Relaxed structures from a DFT study of interstitial O at the coincidence interface of tetragonal MoSi2(110) with O-terminated α-quartz SiO2(0001)

They can include metastable forms and reference structures, such as a clean host or a free molecule. Learned potentials proposed many of the starting structures, and made any amorphous part.

A periodic cell (Mo47O85Si129), relaxed in r2SCAN with the first 48 atoms held:
261
Lattice="13.5521 0 0 6.7438 11.755 0 -0.2335 0.089 22.9267" pbc="T T T"
Si 16.516 5.208 0.252
Si 14.206 8.975 0.281
Si 16.353 10.419 0.336
Si 7.395 2.476 0.444
Si 11.933 5.32 0.374
Si 7.378 5.059 0.493
Si 9.69 6.48 0.521
Si 7.354 10.395 0.459
Si 11.919 10.469 0.474
Mo 9.691 11.632 0.635
Si 2.939 2.711 0.666
Mo 9.672 3.852 0.741
Mo 14.16 3.919 0.703
Mo 7.372 7.801 0.739
Mo 16.52 7.82 0.676
Mo 18.681 11.581 0.721
Si 5.207 1.284 0.845
Mo 5.17 3.839 0.82
Si 14.221 6.475 0.783
Mo 11.906 7.844 0.814
Mo 14.148 11.671 0.774
Si 9.551 1.259 0.918
Si 5.196 6.381 0.853
Si 9.777 9.135 0.862
Si 18.684 9.075 0.961
Si 13.561 1.619 1.105
Si 11.735 5.017 20.385
Si 16.52 6.663 20.63
Si 7.005 3.799 20.745
Si 12.997 10.16 20.708
Si 10.858 0.272 20.845
Si 2.146 1.629 20.866
O 11.549 3.495 20.899
Si 7.978 8.313 20.953
O 2.802 5.294 21.49
O 13.618 8.91 21.526
O 2.365 0.235 21.636
O 16.378 7.924 21.607
O 7.434 2.557 21.688
O 6.739 5.064 21.739
O 11.591 6.006 21.662
O 17.234 10.795 21.851
O 12.468 11.173 21.883
O 11.331 1.356 22
O 8.478 7.139 22.009
O 7.2 9.367 21.969
O 1.94 2.75 22.056
Si 11.523 3.014 22.494
Si 4.028 0.559 2.942
Mo 1.799 1.881 2.882
Si 8.574 3.2 2.908
Si 13.046 3.304 2.925
Si 6.303 4.478 2.926
Si 10.805 4.499 2.854
Si 15.309 4.526 2.894
Mo 8.554 5.825 2.935
Si 10.818 7.128 2.937
Si 15.355 7.145 2.92
Si 8.513 8.409 2.935
Si 13.06 8.451 2.914
Si 8.549 11.033 2.891
Si 13.07 11.017 2.901
Si 17.548 11.03 2.888
Si 8.533 0.549 3.007
Mo 6.289 1.887 3.009
Mo 10.833 1.866 2.986
Si 4.047 3.225 2.962
Mo 4.036 5.828 3.008
Mo 13.072 5.838 2.957
Si 6.31 7.114 2.975
Si 17.536 8.418 3.022
Mo 6.294 9.724 3.017
Mo 10.785 9.742 3.018
Mo 15.326 9.725 3.007
Si 13.069 0.469 3.067
Si 0.667 1.249 5.212
Si 5.186 1.238 5.186
Si 9.713 1.249 5.206
Si 2.891 2.539 5.185
Si 7.433 2.543 5.221
Si 11.937 2.55 5.215
Mo 14.2 3.838 5.188
Mo 5.165 3.851 5.22
Mo 9.689 3.85 5.202
Si 2.898 5.163 5.218
Si 7.44 5.158 5.188
Si 11.938 5.16 5.199
Si 9.66 6.444 5.173
Si 5.149 6.457 5.204
Si 14.178 6.461 5.179
Mo 7.418 7.763 5.234
Mo 11.931 7.763 5.214
Si 5.161 9.076 5.245
Si 9.675 9.078 5.201
Si 14.2 9.086 5.194
Si 7.405 10.36 5.248
Si 11.926 10.375 5.223
Si 16.431 10.37 5.209
Mo 9.645 11.704 5.206
Mo 14.179 11.688 5.235
Mo 18.7 11.683 5.243
Mo 16.447 7.765 5.25
Si 4.027 0.565 7.421
Si 10.801 7.101 7.436
Si 8.565 0.595 7.468
Si 13.049 0.596 7.478
Mo 1.767 1.895 7.455
Mo 6.301 1.885 7.464
Mo 10.807 1.914 7.462
Si 4.049 3.203 7.451
Si 8.574 3.199 7.501
Si 13.057 3.188 7.524
Si 6.292 4.493 7.472
Si 10.809 4.474 7.521
Si 15.314 4.486 7.498
Mo 4.022 5.816 7.452
Mo 8.55 5.782 7.471
Mo 13.071 5.79 7.465
Si 6.285 7.109 7.498
Si 15.332 7.132 7.461
Si 8.543 8.397 7.486
Si 13.053 8.421 7.464
Mo 6.271 9.699 7.5
Mo 10.788 9.719 7.455
Mo 15.311 9.733 7.485
Si 8.51 11.015 7.489
Si 13.047 11.041 7.501
Si 17.575 11.035 7.511
Si 17.602 8.439 7.56
Si 5.113 1.245 9.635
Si 2.921 2.443 9.649
Mo 5.141 3.843 9.602
Mo 11.946 7.736 9.643
Mo 9.578 11.657 9.647
Si 9.778 1.264 9.731
Si 14.128 1.257 9.679
Si 7.37 2.558 9.737
Si 7.457 5.093 9.724
Si 12.028 5.061 9.736
Si 2.955 5.191 9.677
Si 5.144 6.447 9.73
Si 9.715 6.429 9.676
Si 14.154 6.435 9.674
Mo 7.459 7.703 9.721
Si 9.718 9.029 9.729
Si 14.159 9.138 9.732
Mo 14.122 11.726 9.702
Mo 18.689 11.688 9.659
Mo 9.727 3.845 9.776
Mo 14.301 3.817 9.787
Mo 16.414 7.769 9.756
Si 7.356 10.318 9.778
Si 11.833 10.359 9.758
Si 16.401 10.436 9.78
Mo 5.113 9.123 10.21
Mo 11.924 2.504 10.805
Si 6.747 0.61 11.917
O 10.061 3.68 11.935
Si 15.596 3.967 11.876
Si 7.66 6.732 11.924
O 16.114 7.523 11.88
Si 8.898 11.396 11.911
Si 12.254 7.591 11.977
Si 16.796 8.951 12.032
O 3.526 3.302 12.306
O 5.38 1.335 12.484
O 18.398 8.857 12.52
O 12.462 2.035 12.614
O 0.811 0.104 12.707
O 8.795 5.881 12.722
O 13.497 6.959 12.794
O 9.546 10.27 12.87
O 6.368 6.676 12.957
O 15.984 9.979 12.95
O 15.273 4.921 13.144
O 11.285 8.194 13.126
O 7.665 0.411 13.247
Si 9.451 4.452 13.217
Si 4.488 2.427 13.308
Si 13.341 1.052 13.553
Si 5.592 7.914 13.655
Si 14.343 6.057 13.837
Si 10.438 9.362 13.843
O 8.235 3.646 13.999
Si 15.248 10.979 13.972
O 5.55 3.372 14.073
O 3.459 1.633 14.277
O 10.625 4.82 14.285
O 6.716 8.845 14.349
O 12.316 0.127 14.411
O 11.499 10.35 14.549
O 14.338 1.869 14.558
O 4.437 7.385 14.634
O 13.245 5.28 14.725
O 15.311 6.992 14.734
O 9.398 8.618 14.816
O 14.173 10.138 14.832
O 16.395 11.645 14.855
Si 6.915 3.558 14.953
Si 2.221 1.847 15.32
Si 11.773 5.144 15.375
Si 7.913 8.718 15.441
Si 17.865 11.802 15.499
Si 16.69 7.108 15.572
Si 12.744 10.277 15.583
O 6.725 4.93 15.792
O 7.013 2.311 15.994
O 2.414 3.277 16.018
O 11.424 6.537 16.135
O 11.029 1.428 16.305
O 7.673 7.369 16.251
O 2.312 0.635 16.384
O 11.888 3.935 16.439
O 3.39 5.725 16.363
O 7.863 10.019 16.37
O 12.709 11.645 16.422
O 12.551 8.963 16.474
O 18.13 10.525 16.463
O 16.552 8.372 16.573
Si 7.271 5.965 16.905
Si 6.571 1.218 17.11
Si 2.708 4.447 17.087
Si 11.972 7.636 17.187
Si 11.354 2.665 17.268
Si 8.488 11.176 17.291
Si 17.347 9.489 17.441
O 8.617 5.345 17.541
O 14.84 4.893 17.715
O 7.914 0.78 17.914
O 9.998 3.113 18.031
O 6.101 6.291 17.973
O 13.226 7.03 17.997
O 5.393 1.795 18.064
O 10.723 8.114 18.112
O 3.744 3.889 18.186
O 9.688 10.58 18.207
O 7.245 11.713 18.156
O 12.498 2.156 18.289
O 4.911 8.72 18.34
O 16.25 10.346 18.283
Si 9.351 4.455 18.662
Si 14.167 5.952 18.743
Si 4.535 2.771 19.043
Si 5.557 7.392 19.038
Si 15.334 11.507 18.965
Si 13.239 0.974 19.096
Si 10.344 9.366 19.07
O 10.558 5.327 19.309
O 15.372 6.719 19.481
O 8.222 4.063 19.733
O 13.208 5.134 19.745
O 11.714 9.819 19.784
O 14.135 10.837 19.798
O 9.569 0.617 19.945
O 3.427 1.958 19.912
O 4.43 6.675 19.922
O 6.86 7.815 19.915
O 18.89 11.821 19.895
O 5.609 3.506 19.991
O 0.753 1.681 20.066
O 9.246 8.904 20.174

A periodic cell (Mo47O85Si129), relaxed in r2SCAN with the first 48 atoms held:
261
Lattice="13.5521 0 0 6.7438 11.755 0 -0.2335 0.089 22.9267" pbc="T T T"
Si 16.516 5.208 0.252
Si 14.206 8.975 0.281
Si 16.353 10.419 0.336
Si 7.395 2.476 0.444
Si 11.933 5.32 0.374
Si 7.378 5.059 0.493
Si 9.69 6.48 0.521
Si 7.354 10.395 0.459
Si 11.919 10.469 0.474
Mo 9.691 11.632 0.635
Si 2.939 2.711 0.666
Mo 9.672 3.852 0.741
Mo 14.16 3.919 0.703
Mo 7.372 7.801 0.739
Mo 16.52 7.82 0.676
Mo 18.681 11.581 0.721
Si 5.207 1.284 0.845
Mo 5.17 3.839 0.82
Si 14.221 6.475 0.783
Mo 11.906 7.844 0.814
Mo 14.148 11.671 0.774
Si 9.551 1.259 0.918
Si 5.196 6.381 0.853
Si 9.777 9.135 0.862
Si 18.684 9.075 0.961
Si 13.561 1.619 1.105
Si 11.735 5.017 20.385
Si 16.52 6.663 20.63
Si 7.005 3.799 20.745
Si 12.997 10.16 20.708
Si 10.858 0.272 20.845
Si 2.146 1.629 20.866
O 11.549 3.495 20.899
Si 7.978 8.313 20.953
O 2.802 5.294 21.49
O 13.618 8.91 21.526
O 2.365 0.235 21.636
O 16.378 7.924 21.607
O 7.434 2.557 21.688
O 6.739 5.064 21.739
O 11.591 6.006 21.662
O 17.234 10.795 21.851
O 12.468 11.173 21.883
O 11.331 1.356 22
O 8.478 7.139 22.009
O 7.2 9.367 21.969
O 1.94 2.75 22.056
Si 11.523 3.014 22.494
Si 4.027 0.565 2.944
Mo 1.797 1.887 2.881
Si 8.572 3.207 2.91
Si 13.045 3.309 2.927
Si 6.3 4.484 2.929
Si 10.803 4.505 2.857
Si 15.309 4.532 2.899
Mo 8.552 5.83 2.935
Si 10.818 7.133 2.942
Si 15.351 7.15 2.926
Si 8.511 8.414 2.936
Si 13.058 8.457 2.918
Si 8.547 11.038 2.892
Si 13.067 11.022 2.906
Si 17.545 11.034 2.893
Si 8.532 0.553 3.007
Mo 6.287 1.894 3.008
Mo 10.832 1.873 2.983
Si 4.045 3.232 2.965
Mo 4.033 5.834 3.009
Mo 13.07 5.844 2.958
Si 6.306 7.119 2.978
Si 17.532 8.424 3.025
Mo 6.292 9.728 3.015
Mo 10.784 9.746 3.017
Mo 15.324 9.731 3.009
Si 13.069 0.474 3.067
Si 0.664 1.258 5.214
Si 5.181 1.251 5.188
Si 9.712 1.259 5.203
Si 2.888 2.552 5.19
Si 7.43 2.555 5.224
Si 11.937 2.562 5.216
Mo 14.199 3.848 5.187
Mo 5.16 3.864 5.224
Mo 9.686 3.861 5.2
Si 7.434 5.168 5.191
Si 11.937 5.173 5.211
Si 16.445 5.175 5.231
Si 5.141 6.467 5.214
Si 9.658 6.454 5.177
Si 14.175 6.473 5.194
Mo 7.412 7.769 5.232
Mo 11.931 7.773 5.215
Mo 16.444 7.77 5.25
Si 5.156 9.087 5.247
Si 9.67 9.084 5.199
Si 14.194 9.094 5.202
Si 7.401 10.368 5.248
Si 11.926 10.384 5.231
Si 16.424 10.377 5.239
Mo 9.641 11.715 5.199
Mo 14.173 11.702 5.227
Mo 18.698 11.694 5.237
Si 4.028 0.579 7.417
Si 10.8 7.111 7.436
Mo 10.771 9.74 7.439
Si 8.563 0.614 7.459
Si 13.046 0.609 7.472
Mo 1.764 1.905 7.453
Mo 6.292 1.909 7.459
Mo 10.808 1.934 7.456
Si 4.041 3.223 7.464
Si 8.572 3.216 7.505
Si 13.058 3.204 7.535
Si 6.282 4.509 7.486
Si 10.812 4.487 7.534
Si 15.311 4.51 7.524
Mo 4.014 5.83 7.475
Mo 8.546 5.795 7.472
Mo 13.077 5.794 7.468
Si 6.279 7.124 7.5
Si 15.31 7.169 7.479
Si 8.538 8.409 7.494
Si 13.05 8.44 7.519
Mo 6.269 9.712 7.498
Mo 15.316 9.765 7.464
Si 8.508 11.025 7.484
Si 13.058 11.042 7.506
Si 17.568 11.053 7.511
Si 17.592 8.465 7.572
Si 5.119 1.245 9.635
Si 2.92 2.438 9.639
Mo 5.12 3.863 9.634
Mo 11.916 7.731 9.615
Mo 9.584 11.666 9.637
Si 9.779 1.278 9.712
Si 14.134 1.26 9.682
Si 7.358 2.578 9.729
Si 7.461 5.108 9.726
Si 2.916 5.276 9.741
Si 9.732 6.439 9.67
Si 5.105 6.482 9.743
Si 14.144 6.526 9.707
Mo 7.444 7.715 9.729
Si 9.73 9.043 9.742
Si 11.852 10.336 9.7
Mo 18.694 11.687 9.655
Mo 14.13 11.78 9.68
Mo 9.727 3.845 9.792
Mo 14.311 3.816 9.796
Si 12.051 5.078 9.763
Mo 16.407 7.872 9.752
Si 7.375 10.332 9.775
Si 16.354 10.466 9.752
Mo 5.138 9.139 10.188
Si 14.098 9.257 10.345
Mo 11.933 2.507 10.806
Si 6.788 0.542 11.921
O 10.086 3.66 11.932
Si 2.12 3.92 11.861
Si 7.696 6.703 11.923
Si 8.945 11.367 11.918
Si 12.582 7.847 12.029
Si 16.729 8.717 11.991
O 13.648 9.125 11.988
O 3.626 3.264 12.251
O 5.45 1.282 12.531
O 18.373 8.743 12.467
O 12.505 2.006 12.597
O 0.857 0.061 12.727
O 8.84 5.866 12.717
O 13.502 6.665 12.723
O 9.63 10.233 12.835
O 6.407 6.631 12.953
O 11.394 8.157 13.126
O 16.069 9.717 13.066
O 7.691 0.188 13.212
Si 9.497 4.443 13.224
O 15.352 4.803 13.185
Si 4.546 2.399 13.307
Si 13.376 1.025 13.55
Si 5.612 7.873 13.627
Si 14.362 5.926 13.844
Si 10.511 9.303 13.814
O 8.28 3.641 14.011
Si 15.275 10.786 13.981
O 5.596 3.365 14.065
O 3.486 1.644 14.273
O 10.685 4.793 14.278
O 6.725 8.818 14.319
O 12.341 0.119 14.415
O 14.368 1.852 14.551
O 15.358 6.943 14.642
O 4.463 7.324 14.608
O 11.519 10.315 14.572
O 9.416 8.566 14.747
O 13.319 5.198 14.829
O 16.422 11.554 14.797
O 14.213 10.039 14.932
Si 6.952 3.566 14.956
Si 2.247 1.849 15.318
Si 11.806 5.118 15.397
Si 7.945 8.708 15.395
Si 16.702 7.09 15.54
Si 17.863 11.781 15.475
Si 12.758 10.252 15.61
O 6.752 4.952 15.771
O 7.036 2.332 16.012
O 2.428 3.285 16.007
O 11.452 6.529 16.125
O 10.976 1.423 16.26
O 7.695 7.391 16.263
O 7.915 10.04 16.284
O 2.337 0.656 16.406
O 3.377 5.733 16.381
O 12.728 11.659 16.389
O 11.861 3.92 16.478
O 16.563 8.38 16.508
O 18.146 10.535 16.478
O 12.521 8.982 16.554
Si 7.294 5.976 16.898
Si 6.587 1.216 17.104
Si 2.715 4.438 17.092
Si 11.972 7.616 17.206
Si 11.328 2.624 17.262
Si 8.511 11.163 17.267
Si 17.347 9.477 17.418
O 8.633 5.333 17.53
O 14.851 4.861 17.743
O 7.926 0.763 17.905
O 6.122 6.285 17.972
O 13.236 7.003 17.995
O 5.41 1.78 18.071
O 9.987 3.079 18.052
O 10.721 8.059 18.149
O 3.764 3.875 18.176
O 9.704 10.541 18.177
O 7.264 11.661 18.157
O 12.483 2.082 18.256
O 4.899 8.694 18.319
O 16.241 10.316 18.271
Si 9.354 4.44 18.659
Si 14.175 5.934 18.751
Si 4.545 2.759 19.041
Si 5.56 7.382 19.032
Si 15.339 11.487 18.955
Si 13.25 0.932 19.085
Si 10.349 9.342 19.069
O 10.564 5.313 19.302
O 15.375 6.717 19.48
O 8.22 4.071 19.733
O 13.215 5.129 19.762
O 11.716 9.812 19.784
O 14.138 10.834 19.799
O 9.577 0.601 19.93
O 3.431 1.956 19.916
O 4.433 6.67 19.923
O 6.856 7.82 19.915
O 18.902 11.8 19.913
O 0.761 1.666 20.046
O 5.61 3.5 19.995
O 9.246 8.91 20.18

A periodic cell (Mo47O85Si129), relaxed in r2SCAN with the first 48 atoms held:
261
Lattice="13.5521 0 0 6.7438 11.755 0 -0.2335 0.089 22.9267" pbc="T T T"
Si 16.516 5.208 0.252
Si 14.206 8.975 0.281
Si 16.353 10.419 0.336
Si 7.395 2.476 0.444
Si 11.933 5.32 0.374
Si 7.378 5.059 0.493
Si 9.69 6.48 0.521
Si 7.354 10.395 0.459
Si 11.919 10.469 0.474
Mo 9.691 11.632 0.635
Si 2.939 2.711 0.666
Mo 9.672 3.852 0.741
Mo 14.16 3.919 0.703
Mo 7.372 7.801 0.739
Mo 16.52 7.82 0.676
Mo 18.681 11.581 0.721
Si 5.207 1.284 0.845
Mo 5.17 3.839 0.82
Si 14.221 6.475 0.783
Mo 11.906 7.844 0.814
Mo 14.148 11.671 0.774
Si 9.551 1.259 0.918
Si 5.196 6.381 0.853
Si 9.777 9.135 0.862
Si 18.684 9.075 0.961
Si 13.561 1.619 1.105
Si 11.735 5.017 20.385
Si 16.52 6.663 20.63
Si 7.005 3.799 20.745
Si 12.997 10.16 20.708
Si 10.858 0.272 20.845
Si 2.146 1.629 20.866
O 11.549 3.495 20.899
Si 7.978 8.313 20.953
O 2.802 5.294 21.49
O 13.618 8.91 21.526
O 2.365 0.235 21.636
O 16.378 7.924 21.607
O 7.434 2.557 21.688
O 6.739 5.064 21.739
O 11.591 6.006 21.662
O 17.234 10.795 21.851
O 12.468 11.173 21.883
O 11.331 1.356 22
O 8.478 7.139 22.009
O 7.2 9.367 21.969
O 1.94 2.75 22.056
Si 11.523 3.014 22.494
Si 4.022 0.56 2.941
Mo 1.794 1.882 2.881
Si 8.566 3.203 2.906
Si 13.04 3.305 2.923
Si 6.295 4.48 2.93
Si 10.798 4.5 2.856
Si 15.303 4.527 2.902
Mo 8.546 5.825 2.936
Si 10.811 7.129 2.939
Si 15.348 7.144 2.923
Si 8.506 8.408 2.936
Si 13.053 8.451 2.916
Si 8.543 11.033 2.889
Si 13.062 11.018 2.9
Si 17.54 11.029 2.884
Si 8.526 0.55 3.003
Mo 6.281 1.891 3.009
Mo 10.825 1.868 2.983
Si 4.041 3.228 2.965
Mo 4.028 5.829 3.014
Mo 13.065 5.839 2.957
Si 6.301 7.113 2.981
Si 17.529 8.417 3.022
Mo 6.288 9.722 3.015
Mo 10.778 9.742 3.019
Mo 15.318 9.723 3.004
Si 13.063 0.468 3.061
Si 5.173 1.242 5.186
Si 0.654 1.252 5.198
Si 9.699 1.251 5.196
Si 2.878 2.543 5.188
Si 7.418 2.548 5.223
Si 11.928 2.553 5.214
Mo 14.187 3.843 5.188
Mo 5.149 3.855 5.227
Mo 9.674 3.855 5.2
Si 7.425 5.159 5.195
Si 11.927 5.161 5.201
Si 16.437 5.166 5.237
Si 9.647 6.447 5.177
Si 5.128 6.453 5.233
Si 14.166 6.461 5.185
Mo 7.404 7.76 5.237
Mo 11.919 7.764 5.215
Si 5.151 9.076 5.24
Si 9.662 9.078 5.202
Si 14.187 9.087 5.194
Si 7.394 10.359 5.244
Si 11.915 10.377 5.222
Si 16.417 10.37 5.207
Mo 9.635 11.703 5.201
Mo 14.164 11.691 5.224
Mo 18.686 11.682 5.228
Mo 16.436 7.762 5.252
Si 4.015 0.576 7.421
Si 13.029 0.593 7.45
Mo 1.742 1.889 7.428
Mo 10.784 1.913 7.441
Si 10.787 7.108 7.444
Si 8.549 0.601 7.453
Mo 6.283 1.889 7.46
Si 4.036 3.215 7.461
Si 8.551 3.203 7.497
Si 6.263 4.495 7.503
Si 10.785 4.476 7.509
Si 15.278 4.481 7.54
Mo 3.991 5.81 7.51
Mo 8.53 5.789 7.479
Mo 13.05 5.803 7.468
Si 6.269 7.112 7.506
Si 15.306 7.135 7.461
Si 8.528 8.401 7.492
Si 13.041 8.425 7.478
Si 17.592 8.456 7.548
Mo 6.262 9.7 7.489
Mo 10.775 9.721 7.456
Mo 15.292 9.748 7.473
Si 8.496 11.017 7.478
Si 13.032 11.043 7.491
Si 17.558 11.039 7.488
Si 13.027 3.182 7.553
Si 14.089 1.218 9.639
Si 2.913 2.44 9.576
Mo 9.564 11.682 9.634
Mo 18.671 11.663 9.635
Si 5.111 1.238 9.657
Si 9.76 1.271 9.706
Si 7.352 2.556 9.727
Mo 5.122 3.8 9.659
Si 7.442 5.1 9.735
Si 11.991 5.058 9.709
Si 9.707 6.424 9.686
Si 14.177 6.441 9.677
Si 5.123 6.474 9.738
Mo 7.443 7.713 9.734
Mo 11.948 7.739 9.667
Mo 16.425 7.866 9.703
Si 9.716 9.044 9.736
Si 11.83 10.366 9.739
Si 16.388 10.479 9.734
Mo 14.116 11.73 9.685
Mo 9.695 3.845 9.765
Mo 14.179 3.77 9.755
Si 14.172 9.143 9.766
Si 7.355 10.327 9.776
Si 16.416 5.302 9.941
Mo 5.114 9.133 10.21
Mo 11.886 2.476 10.777
O 14.865 3.329 11.72
Si 6.835 0.57 11.928
O 10.082 3.684 11.921
Si 7.651 6.736 11.939
Si 16.663 8.751 11.934
Si 8.951 11.457 11.918
Si 2.542 4.322 12.012
Si 12.348 7.627 12.003
O 3.959 3.495 12.329
O 18.277 8.798 12.505
O 5.507 1.289 12.576
O 12.475 2.014 12.569
O 0.862 0.106 12.732
O 8.783 5.869 12.723
O 13.651 7.036 12.786
O 9.688 10.358 12.844
O 15.837 9.694 12.948
O 6.362 6.701 12.973
O 7.82 0.324 13.2
Si 9.517 4.476 13.212
O 11.426 8.275 13.169
O 15.653 5.272 13.267
Si 4.66 2.443 13.361
Si 13.389 1.091 13.538
Si 5.535 7.921 13.649
Si 10.461 9.378 13.848
Si 14.455 6.161 13.9
Si 15.277 10.832 13.956
O 8.378 3.652 14.08
O 3.483 1.721 14.217
O 5.712 3.3 14.215
O 10.73 4.91 14.211
O 12.374 0.163 14.419
O 6.624 8.875 14.369
O 14.363 1.899 14.57
O 4.389 7.351 14.619
O 9.316 8.564 14.636
O 13.345 5.276 14.664
O 11.416 10.33 14.726
O 14.128 10.127 14.834
O 16.505 11.413 14.795
O 15.251 7.163 14.897
Si 7.067 3.599 15.045
Si 2.262 1.917 15.291
Si 11.865 5.187 15.328
Si 7.894 8.773 15.382
Si 11.165 0.06 15.483
Si 16.691 7.188 15.644
Si 12.744 10.317 15.65
O 6.833 5.029 15.767
O 2.461 3.364 15.961
O 11.549 6.605 16.072
O 10.94 1.495 16.184
O 7.177 2.422 16.156
O 7.968 10.137 16.215
O 7.685 7.496 16.315
O 2.381 0.742 16.407
O 11.913 3.969 16.391
O 3.366 5.811 16.449
O 12.766 11.75 16.374
O 16.66 8.484 16.597
O 12.623 9.05 16.622
O 18.226 10.654 16.576
Si 7.308 6.056 16.916
Si 2.715 4.477 17.096
Si 6.63 1.27 17.154
Si 11.344 2.685 17.191
Si 12.018 7.669 17.205
Si 8.54 11.235 17.242
Si 17.436 9.577 17.502
O 8.642 5.436 17.576
O 14.831 4.864 17.731
O 7.946 0.772 17.953
O 10.01 3.162 17.981
O 6.096 6.325 17.954
O 13.232 7.017 18.03
O 5.422 1.808 18.092
O 10.728 8.104 18.099
O 7.275 11.709 18.124
O 12.482 2.11 18.195
O 3.749 3.886 18.179
O 9.706 10.579 18.168
O 4.975 8.776 18.396
O 16.309 10.377 18.355
Si 9.352 4.478 18.656
Si 14.171 5.931 18.758
Si 5.565 7.403 19.048
Si 15.353 11.514 19.01
Si 13.244 0.969 19.054
Si 4.538 2.779 19.051
Si 10.344 9.366 19.052
O 10.559 5.336 19.319
O 15.376 6.708 19.481
O 8.213 4.051 19.71
O 13.214 5.115 19.761
O 11.712 9.818 19.781
O 14.144 10.829 19.81
O 12.138 0.082 19.872
O 3.429 1.961 19.916
O 4.424 6.683 19.909
O 6.869 7.779 19.935
O 9.553 0.652 19.991
O 0.757 1.676 20.037
O 5.597 3.522 20.009
O 9.234 8.913 20.152
